DFT results

r²SCAN predicts that PaP<sub>2</sub> (100) in P4/nmm, #129 (outermost layer half a layer of PaP<sub>2</sub>, subsurface PaP<sub>2</sub>) has a WF of 4.7 eV.

r²SCAN gives LuPd<sub>2</sub>Si<sub>2</sub> (101) in I4/mmm, #139 (outermost layer Pd, subsurface Si) a WF of 4.9 eV.

r²SCAN+rVV10 predicts that BaCu<sub>2</sub>SnSe<sub>4</sub> (011) in Ama2, #40 (outermost layer Se, subsurface Ba<sub>2</sub>Se<sub>2</sub>) has a WF of 4.2 eV.

r²SCAN gives Chevrel-phase SnMo<sub>6</sub>Se<sub>8</sub> (11-20) (outermost layer half a layer of Se, subsurface half a layer of Se and Mo) a WF of 5.3 eV.

r²SCAN predicts that MgAgAu<sub>4</sub> (110) in C2/m, #12 (outermost layer Au, subsurface Mg) has a WF of 4.4 eV.

r²SCAN predicts that La<sub>2</sub>MgIn<sub>8</sub> (001) in P4/mmm, #123 (outermost layer Mg, subsurface 2 In) has a WF of 3.4 eV.

r²SCAN+rVV10 gives Th<sub>5</sub>Bi<sub>3</sub> (0001) in P6<sub>3</sub>/mcm, #193 (outermost layer half a layer of Th, subsurface Th<sub>3</sub>Bi<sub>3</sub>) a WF of 3.1 eV.

r²SCAN predicts that Cu<sub>6</sub>Zn<sub>3</sub>Sn<sub>3</sub>Se<sub>4</sub>S<sub>8</sub> (20-1) in Cm, #8 (outermost layer Zn<sub>3</sub>Sn<sub>3</sub>S<sub>6</sub>, subsurface Cu<sub>6</sub>Se<sub>4</sub>S<sub>2</sub>) has a WF of 5.3 eV.

r²SCAN predicts that the (101) surface plane of Pd₂DySi₂ in I4/mmm (outermost layer half a plane of Dy, subsurface Pd) has a WF of 3.5 eV.

r²SCAN gives LiBa<sub>3</sub>Ru<sub>2</sub>O<sub>9</sub> (010) in Cmcm, #63 (outermost layer Ba, subsurface half a layer of Li<sub>2</sub>O<sub>2</sub> and 4 O) a WF of 3.8 eV.

r²SCAN predicts that Zr<sub>2</sub>TiPd<sub>4</sub>As<sub>4</sub> (001) in Pm, #6 (outermost layer half a layer of As, subsurface Pd, Pd, As and Ti) has a WF of 4.8 eV.

r²SCAN+rVV10 predicts that Sr<sub>3</sub>InO (111) in Pm-3m, #221 (outermost layer half a layer of O, subsurface Sr<sub>3</sub>In) has a WF of 3.3 eV.